Simulation summary

r²SCAN on HSE06 geometries run on α-quartz silicon(IV) oxide (P3₂21, No. 154), B dopant on a Si site, charge +1, spin 1, about C2 symmetry, nucleus: O with 2 Si at 1.60 to 1.62 Å, 3.49 Å from the atom with the most spin, mean of 2 alike (remark: a lower, rearranged state exists; HSE06, which gave the structure, may spread the hole too far) finished: nuclear quadrupole coupling constant of ¹⁷O = -5.02 MHz, N↑ − N↓ in the atom's Voronoi cell = 0.035 electrons
r²SCAN on HSE06 geometries run on monoclinic HfO2 (P21/c), In on Hf's site next to a vacancy of O, charge 0, spin 1/2, on the O site with 3 Hf at a mean 2.08 Å, about C1 symmetry, nucleus: O with 2 Hf at 2.01 to 2.09 Å and 1 In at 2.12 Å, 2.12 Å from the atom with the most spin (remark: this charge is never the stable one) finished: nuclear quadrupole coupling constant of ¹⁷O = -2.51 MHz, N↑ − N↓ in the atom's Voronoi cell = 0.053 electrons